First-principles data

HSE06 hybrid DFT gives the (112̄0) face of TiNb₃C₃ (R3m) (thickness t = 7.7 Å) an E_vac − EF of 3.42 eV.
WC predicts that the (001) surface of ScHfAg (Pnma) (12.0 Å film) has an E_vac − EF of 3.82 eV.
HSE06 hybrid DFT predicts that the (010) face of YScGe₂ (Pmc2₁) (thickness t = 16.7 Å) has an E_vac − EF of 3.55 eV.
HISS gives the (010) face of SrCa₂In₂Ge (Cmcm) (thickness t = 17.5 Å) an E_vac − EF of 2.78 eV.
OFR2 predicts that a slab cut parallel to the (100) plane of CaZn₂GaSi (film thickness ~8 Å, plane indexed on the ordered lattice) has an E_vac − EF of 3.96 eV.
DFT (PBEsol) gives the (100) face of LaAu₂GaSi (P4/nmm) (thickness t = 6.5 Å) an E_vac − EF of 3.89 eV.
DFT (PBEsol) predicts that a slab cut parallel to the (101) plane of Ti₃Mo₂Zn (roughly 9 Å in thickness, a {310} face of the cubic parent, outermost titanium substituted with vanadium) has an E_vac − EF of 3.73 eV.
AM05 gives the (101) face of TiPd₃Zn₂ (P4/mmm) (thickness t = 11.0 Å) an E_vac − EF of 3.94 eV.
DFT (PBEsol) predicts that the (112̄0) face of SrNiSi₂ (R3m) (thickness t = 5.8 Å) has an E_vac − EF of 3.46 eV.
DFT (PBEsol) gives the (100) face of Mg₂Zn₂Al (P4/mbm) (thickness t = 16.5 Å) an E_vac − EF of 3.79 eV.
MGGAC gives the (100) face of Ti₂VC₃ (I4/mmm) (thickness t = 7.5 Å) an E_vac − EF of 4.12 eV.
HSE06 hybrid DFT predicts that the (100) surface of Mn3Si (Pmmn) (4.1 Å film) (remark: doubtful) has an E_vac − EF of 4.36 eV.
r²SCAN+rVV10 predicts that the (101̄1) face of Ta₇V₆ (R3̄m) (thickness t = 8.6 Å) has an E_vac − EF of 4.18 eV.
rev-vdW-DF2 predicts that a nanosheet of AgSbGa₂S₅ (P3m1) (layer number N = 1) (remark: doubtful) has an E_vac − EF of 4.18 eV.
DFT (PBEsol) predicts that the (112̄0) face of SrRhZnIn (R3m) (thickness t = 6.6 Å) has an E_vac − EF of 3.47 eV.
r2SCAN meta-GGA predicts that the (001) face of Pt₂Ni (I4₁/amd) (thickness t = 11.4 Å) has an E_vac − EF of 5.40 eV.
HSE06 hybrid DFT predicts that the (010) face of La₂YRhPd₂Sn₃ (Amm2) (thickness t = 19.6 Å) has an E_vac − EF of 2.61 eV.
r2SCAN meta-GGA predicts that the (101̄0) face of RuCo₃ (P3̄m1) (thickness t = 8.9 Å) has an E_vac − EF of 4.77 eV.
TASK predicts that the (101) face of Sc₅Zn₄Al (P4/mmm) (thickness t = 13.0 Å) has an E_vac − EF of 3.27 eV.
AM05 gives a slab cut parallel to the (110) plane of Ba₃Zn₂Ge₄ (~8 Å thick, indexed on the ordered crystal's axes, outermost Zn replaced by Hg) (remark: doubtful) an E_vac − EF of 2.47 eV.
DFT (PBEsol) gives the (101) face of Ba₃Cu₂O₆ (I4/mmm) (thickness t = 3.8 Å) an E_vac − EF of 4.20 eV.
SOGGA predicts that the (110) face of Cr₅Ir (P4/mmm) (thickness t = 8.0 Å) (remark: doubtful) has an E_vac − EF of 5.06 eV.
r2SCAN meta-GGA predicts that the (001) surface of V3SiC (Pnma) (5.6 Å film) has an E_vac − EF of 4.22 eV.
r2SCAN meta-GGA gives the (110) surface of Cr3Pd2 (I4/mmm) (3.9 Å film) (remark: doubtful: the cells may be in different spin or electronic states, so their differences needn't come from the stated change) an E_vac − EF of 4.93 eV.
HSE06 hybrid DFT gives the (001) face of ZrTiGe (I4/mmm) (thickness t = 14.8 Å) an E_vac − EF of 3.27 eV.
DFT (PBEsol) predicts that the (112̄0) face of BaPdAg₂ (R3̄m) (thickness t = 6.9 Å) has an E_vac − EF of 3.56 eV.
HSE06 hybrid DFT gives the (101) face of MgHf₂Ir₃ (P4/mmm) (thickness t = 6.0 Å) an E_vac − EF of 3.71 eV.
HSE06 hybrid DFT gives a nanosheet of ZrV₂Te₆ an E_vac − EF of 5.56 eV.
DFT (PBEsol) predicts that the (110) surface of Ba2MgAu (P4/mmm) (8.5 Å film) has an E_vac − EF of 2.50 eV.
r²SCAN+SOC predicts that the (101̄1) face of Nb₆Cu₇ (R3̄m) (thickness t = 12.6 Å) has an E_vac − EF of 3.94 eV.
r2SCAN meta-GGA gives the (110) face of L21 Rh₂NiSn (thickness t = 4.3 Å) (remark: doubtful) an E_vac − EF of 4.59 eV.
HSE06 hybrid DFT predicts that the (110) face of Nb₂Rh₃Zn (P4/mmm) (thickness t = 6.1 Å) has an E_vac − EF of 4.53 eV.